Computed values

At the r2SCAN meta-GGA level, sulfur substituted for silicon at the coincidence interface between silicon-terminated CoSi2(111) and tantalum-terminated WC-structured TaN(0001) (solute replacing the most open Si atom, one per 0.86 nm², 7:12 surface-cell coincidence, 10.9° rotation, strain on TaN -2.2% and -2.2%) (remark: not checked against measurements; an idealized interface, with no sites tried inside the TaN) shows a segregation energy from a substitutional site in bulk CoSi2 (negative if bound) of -0.88 eV.
According to RPBE, As substituting for Si at the Σ9 (221)[1-10] symmetric tilt grain boundary in fluorite CoSi2 (area per solute atom of 1.27 nm²) (remark: not checked against measurements) has a segregation energy from a substitutional site in bulk CoSi2 (negative if bound) (most stable site) of -0.29 eV.